First-principles data

Task: estimate the r2SCAN result for Y on Os's site at the I2 stacking fault on (0001) in Os (P63/mmc) (remark: this method missed its lab check).
Answer: change in fault energy per 1% of sites, estimated for a dilute random solid solution -60.8 mJ/m²